1. Mg4Pb4S7Se in C2/m, neutral vacant lead site (VPb) (site 2 of 2), vs. pure elements, 32 atoms/cell: SCAN (remark: doubtful: it includes the strain energy of another functional's geometry) energy of formation 2.18 eV
2. β1-Cu3Al, chromium-for-copper substitution (CrCu) (next to 4 Al and 4 Cu), substituted fraction x = 1/24: HSEsol (remark: doubtful) total magnetization of the cell 3.967 μB
3. TiRuRhIn in F-43m, neutral titanium-on-indium antisite defect (TiIn), vs. pure elements, 32 atoms/cell: PBEsol energy of formation -0.90 eV
4. Y6SiTe3Se2 in C2/m: PET-MAD-S 1.6 (machine-learned potential) mean atomic volume 26.9 Å^3/atom